With LAK on r2SCAN geometries, we obtain for an O atom (bonded to 2 In and 1 Ga; 3.41 Å from the defect) at interstitial H (charge -1; as a hydroxyl; nearest metals Ga at 2.3 Å, In at 2.5 Å, In at 2.8 Å, In at 3.1 Å and In at 3.4 Å) in non-crystalline In-Ga oxide of metal composition In:Ga = 1:1 (remark: such values missed their lab check; a learned potential made the glass; metals trap two of the electrons, and in HSE06 such forms are almost never as stable as charge +1; includes a lasting rearrangement of the glass) an electric quadrupole coupling constant C_Q of the O-17 nucleus of 4.25 MHz. With optB88-vdW, we obtain for Cl2 on unpassivated C54-TiSi2(001) (coverage 0.64 per nm², reacted: split into 2 × Cl (on Ti), 1 Cl-Cl bond opened) (remark: the thin slab distorts; the surface is metastable, as it has a lower form) a shortest adsorbate–surface Cl–Ti distance of 2.27 Å. With LDA on r2SCAN+rVV10 geometries, we obtain for a shorted capacitor of polar (Pca21) Hf0.5Zr0.5O2 (111) between V(111) electrodes (6 cation planes thick, ordered alloy, bcc V strained to fit the film, abrupt single-domain model, polarization counted from cubic fluorite) (remark: the same calculation in r2SCAN+rVV10 missed its lab check; an electrode reconstructed; includes any change in the interface's bonding) a change in electron barrier height on polarisation reversal (pointing away from the electrode minus towards it) of -0.16 eV. With optB88-vdW//r2SCAN+rVV10, we obtain for a full inhibitor layer of hexamethyldisilazane (bound by SiMe3(NHSiMe3) → Si2C6H18N* + ½ H2) on clean W(110) (supercell area 1.48 nm², surface density 2.0 molecules per nm²) (remark: r2SCAN+rVV10 missed its lab check on layers' densities and losses; a molecule has in effect broken; other bonds change too) a reaction energy for re-adsorption of the most weakly bound molecule of -1.20 eV. Calculations on the reaction SiH4* → SiH3* + H* on Si-terminated ZrSi2(021) (axes c < a < b) with r2SCAN+rVV10//rev-vdW-DF2 (remark: the same calculation in rev-vdW-DF2 missed its lab check; DFT didn't follow the whole path) yield an ETS − EIS, with the adsorbed reactant as initial state of 0.19 eV and a transition-state energy relative to the gas-phase reactant of -0.16 eV. With r2SCAN on r2SCAN+rVV10 geometries, we obtain for a vacuum-separated HfO2 (001) slab containing 6 cation planes and constructed from the non-centrosymmetric orthorhombic structure (space group Pca2_1) (c as the polar axis, (1×2) cell, adsorbates: 2 OH⁻ (positive face) and 2 H⁺ (negative face), defects per 52 Å² cell: 2 Al_Hf and 1 V_O, dopant site: outermost cation layer at the positive polar face) (remark: not checked against measurements; includes a lasting rearrangement of the host) an Al solution energy referenced to α-Al2O3 and m-HfO2 of 0.253 eV per Al. With PBE0-D3(BJ)//ωB97X-D3(BJ), we obtain for the formation of the Si(SiH3)Cl⁺/Cl⁻ ion pair in electron collisions with free Si(SiH3)Cl2 molecules (remark: not checked against measurements) a reaction threshold energy from thermochemistry at 0 K of 8.24 eV. With transition-state theory on HSE06-D3(BJ)//r2SCAN+rVV10, we obtain for the reaction AsH3(g) → AsH2* + H* (dissociative adsorption) at neighbouring atoms of two dimers in one row (bare Si and bare Si) on bare silicon (001) wafer surface, 2×1 reconstructed (surface supercell of 2.36 nm²) (remark: r2SCAN+rVV10 missed its lab check on barriers; a state with two lone dangling bonds may have a lower, spin-polarized form) a lg(k/s⁻¹), adsorbed state → TS, at 400 °C of 10.6, a lg(k/s⁻¹), adsorbed state → TS, at 600 °C of 11.0, a lg(k/s⁻¹), adsorbed state → TS, at 800 °C of 11.3 and a lg(k/s⁻¹), adsorbed state → TS, at 1000 °C of 11.5. With rev-vdW-DF2 on r2SCAN+rVV10 geometries, we obtain for Ga adatom on free-standing DV-graphene with 4 rim C atoms exchanged for O (remark: the same calculation in r2SCAN+rVV10 missed its lab check) an E_bind at the most favourable binding site, free-atom reference, positive when bound of 1.20 eV, a ΔETS for atom permeation, referenced to the gas-phase atom of 0.73 eV, a lowest-energy-site energy with respect to an adatom on the pristine monolayer of -0.18 eV and an energy relative to an adatom on the pristine sheet at the transition state for passing through of 1.75 eV. Calculations on TiO2 anatase (film orientation: (101), biaxial strain: +2%, space group: C2/m, axes: ideal anatase cell) with r2SCAN+rVV10 (remark: not checked against measurements) yield a lattice parameter along the a axis of 3.726 Å, a lattice constant b of 3.850 Å, a length of lattice vector c of 9.674 Å, a volume per formula unit of 34.69 Å3 and a max(abs(α − 90°), abs(β − 90°), abs(γ − 90°)) of 1.4 deg. Calculations on Cl_i in nickel disilicide (space group Fm-3m) with DFT (PBEsol) (remark: not checked against measurements; the real crystal may never be dilute in its defects; a host atom left its site as it relaxed; may depend on the cell's size) yield a formation energy relative to the most stable Cl site in the extreme Ni-rich limit, where a native defect has zero formation energy of 2.57 eV, a formation energy relative to the most stable Cl site in the extreme Si-rich limit, where a native defect has zero formation energy of 1.92 eV and a formation energy relative to the most stable Cl site, at the midpoint of the chemical potential range of 2.22 eV. With r2SCAN meta-GGA, we obtain for O interstitial in amorphous In-Ga-Zn-O (In:Ga:Zn = 2:3:1) (at a site where it rests at charge 0 as a peroxide ion, with O bonded to Ga at 2.11 Å, In at 2.20 Å, In at 2.54 Å, and O bonded to Ga at 2.16 Å, In at 2.17 Å, In at 2.48 Å) (remark: a learned potential made the glass; not checked against measurements, and a related check on crystals missed; one site in one model; includes a lasting rearrangement of the glass) a (0/-2) defect level above the top of the valence band of 0.68 eV. With r2SCAN meta-GGA, we obtain for an In atom (bonded to 5 O; 3.02 Å from the defect) at interstitial H (charge -1; as a hydroxyl; nearest metals Zn at 2.4 Å, Ga at 2.5 Å, Zn at 2.6 Å, In at 2.8 Å and In at 3.0 Å) in amorphous InGaZnO_x (In/Ga/Zn molar ratio 5/1/6) (remark: not checked against measurements; a learned potential made the glass; it may ionize in a larger cell; metals trap two of the electrons, and in HSE06 such forms are almost never as stable as charge +1; without the cell's charged background, about 0.2 eV higher per unit of positive charge; with the core hole its sign may differ) an initial-state contribution to the In 1s binding energy shift from the average over In atoms in the defect-free film of 0.13 eV and an In 1s binding energy shift in the initial-state approximation, relative to the same atom without the defect of 0.16 eV. Calculations on wurtzite AlN with Mg on 25% of the cation sites and Zr on 25% of the cation sites, with the dopants filling adjacent basal planes in turn (stress-free, Al24Mg12Zr12N48 cell, single domain) with DFT (PBEsol) (remark: the same calculation in r2SCAN+rVV10 missed its lab check) yield a piezoelectric charge constant d33 of 13.9 pm/V, a piezoelectric charge constant d31 of -5.9 pm/V, a piezoelectric charge constant d15 of -8.1 pm/V and an effective piezoelectric coefficient d33,f of a clamped film along c of 7.53 pm/V. Calculations on a freestanding (11-20)-oriented film of wurtzite ZnO (P63mc, 10 cation layers thick) (3 H2O(ads) per side per cell, cell area 29 Å²) with r2SCAN+rVV10 (remark: not checked against measurements) yield a separation of cation layers 1 and 2 (layer 1 outermost, mean of the two faces) of 1.645 Å, a separation of cation layers 2 and 3 (layer 1 outermost, mean of the two faces) of 1.609 Å, a separation of cation layers 3 and 4 (layer 1 outermost, mean of the two faces) of 1.621 Å, a separation of cation layers 4 and 5 (layer 1 outermost, mean of the two faces) of 1.613 Å and a separation of cation layers 5 and 6 (layer 1 outermost, mean of the two faces) of 1.617 Å. With CCSD(T)//PBE0-D3(BJ), we obtain for the gas-phase reaction ZrEt(OMe)3 → ZrEt(OMe)2 + OMe (remark: not checked against measurements) a reaction enthalpy for bond cleavage at 298 K of 498.3 kJ/mol. With HSE06 on r2SCAN geometries, we obtain for a Ga atom (bonded to 5 O; 3.78 Å from the defect) at an O vacancy (charge 0; the missing O was bonded to 3 Ga; nearest metals Ga at 1.6 Å, Ga at 1.6 Å, Ga at 2.3 Å, Ga at 3.3 Å and Ga at 3.7 Å) in non-crystalline Ga-Zn oxide of metal composition Ga:Zn = 5:1 (remark: such values missed their lab check; a learned potential made the glass) a ⁷¹Ga quadrupole coupling C_Q (eQV_zz/h) of -14.6 MHz. With rev-vdW-DF2, we obtain for the elementary step HI(ads) + Cl(ads) → HCl(ads) + I(ads) on Mo(110) (remark: not checked against measurements) a reaction energy relative to isolated adsorbed species, without coadsorbate interactions of 0.04 eV. With r2SCAN meta-GGA, we obtain for the Rh vacancy on Si-terminated B20 RhSi(110) (bulk-truncated surface, most stable termination) (remark: this method missed its lab check on pure metals' adatoms; a lower path may exist) an Em (∥ [001]) of 2.24 eV, an Arrhenius activation energy for diffusion (formation + migration) in direction [001], stoichiometric material at 300 °C of 2.95 eV, a diffusion barrier Em perpendicular to [001] of 2.19 eV and an activation energy for diffusion perpendicular to [001] (formation + migration), stoichiometric crystal at 300 °C of 2.90 eV. Calculations on the etch step (*Ge)(*Si)(*SiCl)GeCl + HCl(g) → (*Ge)(*SiCl)GeCl2 + *SiH (HCl breaking the Ge-Si back bond) on Si0.5Ge0.5(100)-(2×1):Cl (one Cl per dimer atom) (at the Ge that starts bonded to Cl at 2.16, Si at 2.41, Si at 2.47 and Ge at 2.44 Å, whose 2.41 Å bond breaks, 1.22 nm² cell) with rev-vdW-DF2//r2SCAN+rVV10 (remark: not checked against measurements; one random arrangement of the alloy) yield an energy of adsorption before reaction (negative = favourable) of -0.15 eV and an energy of reaction from isolated reactants to product at the most favorable site sampled of 0.21 eV. With transition-state theory on rev-vdW-DF2//r2SCAN+rVV10, we obtain for the reaction Hf(NEtMe)4 → C12H31HfN4* + H* (by C-H scission; Hf(NEtMe)4 = tetrakis(ethylmethylamido)hafnium) at a full inhibitor layer of butanal (bound by butanal → C4H7O* + ½ H2; 3.8 per nm²), less one molecule per cell, on bare Ru(0001) (1.57 nm² cell, gas at 10 Pa) (remark: not checked against measurements; the inhibitors move aside, over an unknown barrier; with estimated vibrations) an Arrhenius activation energy Ea with the adsorbed state as initial state, T = 250 °C of 0.72 eV, a base-10 logarithm of the unimolecular rate constant from the adsorbed state in s⁻¹ at 250 °C of 2.8, a base-10 logarithm of the reverse rate coefficient in s⁻¹ at 250 °C of 4.5 and a log10 of the probability of reaction per gas-surface collision at 250 °C of -9.4. Calculations on an isolated neutral Mo–Cs atom pair (lowest state identified, atoms colliding head-on, vs. initial relative kinetic energy) with scalar-relativistic PBE0 (remark: not checked against measurements) yield a minimum interatomic separation R_min in a collision at 1 eV of 2.439 Å, a minimum interatomic separation R_min in a collision at 3 eV of 2.153 Å, a minimum interatomic separation R_min in a collision at 10 eV of 1.835 Å, a minimum interatomic separation R_min in a collision at 30 eV of 1.560 Å, a minimum interatomic separation R_min in a collision at 100 eV of 1.256 Å and a minimum interatomic separation R_min in a collision at 300 eV of 0.980 Å. With ωB97M-V//ωB97X-D3(BJ), we obtain for gaseous ReH2 (name: rhenium dihydride) (remark: not checked against measurements; a ground state's spin is unsure) a vertical IP of 8.97 eV, an AIE of 7.57 eV, a VEA of 1.44 eV and an electron affinity E(optimized neutral) − E(optimized anion) of 1.55 eV. With r2SCAN+rVV10//rev-vdW-DF2, we obtain for the formation of SiI2* and iPr-amd* from SiI2N(C(CH3)(NCH(CH3)2))(CH(CH3)2)* on the NiSi(111) surface terminated by Ni and Si atoms (iPr-amd: N,N'-diisopropylacetamidinate) (remark: the same calculation in rev-vdW-DF2 missed its lab check; close to its periodic image, so may depend on the cell's size; further bonds break past the saddle) an ETS − EIS, with the adsorbed reactant as initial state of 0.99 eV. Calculations on amorphous indium zinc oxide (1:1 In:Zn) with one O replaced by F (fluorine incorporated as fluoride, binding zinc at 2.10 Å and two indium atoms at 2.12 and 2.26 Å, defect charge +1) with r2SCAN meta-GGA (remark: a learned potential made the glass) yield a largest harmonic vibrational wavenumber with only the defect atoms free to move of 408 cm-1 and a net atomic charge of that F from Bader analysis of -0.79 e. Calculations on 3-hexyne adsorbed on pristine TiN(100) (supercell area of 1.16 nm²) with rev-vdW-DF2//r2SCAN+rVV10 (remark: not checked against measurements) yield a molecular E_ads, negative for exothermic adsorption of -0.75 eV. With HSE06 hybrid DFT, we obtain for S-substitutional As in freestanding ML 2H-WS2 (remark: such sites, shapes and spins missed their lab check) a dNN(As–W), q = +1 of 2.57 Å, a Bader charge of the As atom in charge state +1 of -0.23 e, a total spin magnetization for charge state 0 of 1 μ_B, a dNN(As–W), q = 0 of 2.55 Å, a Bader charge of the As atom in charge state 0 of -0.28 e and a total spin magnetization for charge state -1 of 0.0 μ_B. With rev-vdW-DF2, we obtain for Ni in place of one Al atom 5.5 Å below the Al-terminated γ-TiAl(110) surface (indices of the four-atom cell) a height of Ni relative to the top atomic plane of the clean surface of -5.57 Å, a deviation of the nickel atom from the regular lattice position of 0.02 Å, a Ni–Al nearest-neighbour distance of 2.70 Å, a Ni–Ti nearest-neighbour distance of 2.80 Å, an atoms-in-molecules (AIM) charge of nickel of -1.34 e and a largest host-lattice atomic displacement u_max of 0.13 Å. With r2SCAN meta-GGA, we obtain for Cr-doped wurtzite AlN with Cr on 4.17% of cation sites (zero external stress, single Al46Cr2N48 SQS cell, concerted ferroelectric switching via layered hexagonal geometry) (remark: not checked against measurements) an energy barrier for polarization reversal of 200.0 meV per formula unit, an energy offset of the reversed-polarization state from the starting state, without dopant migration of 0.0 meV per formula unit and a spontaneous polarization Ps (half the switched charge along c) of 132.6 μC cm⁻². With LAK on r2SCAN geometries, we obtain for sulfur-doped InP (F-43m) with a dopant concentration of 6.1×10²⁰ atoms/cm³ (3.12% of the phosphorus replaced) (without spin-orbit coupling, r2SCAN+rVV10 cell size and shape kept as before doping, periodically spaced neutral dopants) (remark: not checked against measurements) a rigid-band Fermi level above the CBM of the pristine host at the same electron density of 0.819 eV and a Fermi-level density of states N(EF) for the same number of electrons in rigid host bands of 5.2e+21 per eV per cm³. Calculations on one impact of a neutral 14 eV Ar atom on (0001) plane of graphite (projectile launched 45° from the normal, aimed to miss one top-layer carbon atom by 1.90 Å and another by 0.92 Å, 0 K substrate, taken when the projectile feels the strongest force) with r2SCAN meta-GGA (remark: not checked against measurements; one trajectory, not a mean) yield a potential energy change ΔE_pot from the resting slab and far-off projectile of 4.65 eV. Calculations on the initial uptake of dimethylbis(methylcyclopentadienyl)hafnium after the inhibitor aniline (100 Pa; a layer with a one-molecule gap in each cell wherever it stays) on bare W(110) versus amorphous Si3N4 with 4.3 NH2 and 4.3 NH per nm² (precursor at 10 Pa) with transition-state theory on optB88-vdW//r2SCAN+rVV10 (no better than guessing on published processes) (remark: r2SCAN+rVV10 missed its lab check on sticking probabilities; first steps on ideal surfaces, not a film's selectivity; one patch of a glass that a learned potential made; the slab has a lower form; this approach missed its lab check on selectivity; uptake on W(110) may be too high) yield a log10[uptake rate on W(110) / uptake rate on Si3N4] at 150 °C of 7.8, a log10[uptake rate on W(110) / uptake rate on Si3N4] at 250 °C of 7.4 and a log10[uptake rate on W(110) / uptake rate on Si3N4] at 350 °C of 6.5.